Calculated properties

| compound | symmetry | case | method | remark | result |
|---|---|---|---|---|---|
| La3Al2GaO9 | P-3m1 | neutral Al vacancy, 45-atom cell, from the pure elements | SevenNet-l3i5 (machine-learned potential) | - | energy of formation 10.8 eV |
| CdZnTe2 | I-42d | (110) surface, 4.5 Å film | PBEsol | - | surface energy γ 0.3 J m⁻² |
| potassium bromide | R-3m, No. 166 | Ba on the K site, under -2.4% of biaxial strain in the (111) plane, 25% Ba | PBE | doubtful | volume change per atom 4.190 % |
| SnSSe | P6_3mc, No. 186 | As on the Se site, under +0.75% of biaxial strain in the (0001) plane (on the ordered crystal's own axes), 1 in 8 | HSE06+D3(BJ) | doubtful | net magnetic moment of the simulation cell (spin only) 1 μ_B |
| TaSnTe4 | P2/m | - | PBEsol | - | average DOS within approximately ±0.2 eV of the Fermi level 0.464 states/eV per atom |
| lead(II) selenide | - | (110) surface slab, about 13 Å thick, with Cd for the outermost Pb | rev-vdW-DF2 | - | conduction band minimum below the vacuum level 5.1 eV |
| Sn2Au2CuAg | Immm, No. 71 | - | PET-OMat-S (machine-learned potential) | - | formation energy from the elements -0.1 eV per atom |
| B2 CoGa | Pm-3m | (110) surface, 12.2 Å film | PBEsol | - | work function Φ 4.9 eV |
| Tl2Ba(10-10) slab | P6_3/mmc, No. 194 | 9.1 Å film | LDA | - | work function Φ 4.2 eV |
| TiSe2 | - | Sb substituting for Ti in a sheet, under +3% of biaxial strain in its plane, 25% Sb | PBEsol | - | distance between the outermost atomic planes 3.128 Å; mean dopant–neighbour distance over the 6 closest atoms 2.682 Å; relative change in area per atom 0.000 % |
| BiInIr | F-43m, No. 216 | - | PET-OMAD-S (machine-learned potential) | - | V/N 23 A^3/atom |
| CuAl2 | Pmmm, No. 47 | - | AM05 | - | average DOS within approximately ±0.2 eV of the Fermi level 0.301 states/eV per atom |
| MgSn3O4 | Amm2, No. 38 | 2D sheet, 2 layers | PBE+D3(BJ) | - | energy of cleavage 0.5 J m⁻² |
| GeScSbSe4 | R3m, No. 160 | - | PET-OMat-S (machine-learned potential) | doubtful: it includes the strain energy of another functional's geometry | formation energy from the elements -0.4 eV per atom |
| Sc6Se3Te2S4 | - | 2D sheet | PBE | - | E_vac − E_VBM 6.2 eV |
| CuPt-ordered InP0.5As0.5(11-20) slab | R3m, No. 160 | 4.2 Å film | r2SCAN | - | E_vac − E_VBM 5.5 eV |